DFT results

[PBEsol] Al1 Ni3 [Pm-3m], Cu3Au-type (L1_2), tensile loading in the [100] direction, zero transverse and shear stresses: length of the most stretched Ni–Ni bond at 0% tensile strain = 2.490 Å, length of the most stretched Ni–Ni bond at 1% tensile strain = 2.498 Å, length of the most stretched Ni–Ni bond at 2.5% tensile strain = 2.510 Å, length of the most stretched Ni–Ni bond at 5% tensile strain = 2.533 Å, length of the most stretched Ni–Ni bond at 7.5% tensile strain = 2.557 Å, length of the most stretched Ni–Ni bond at 10% tensile strain = 2.582 Å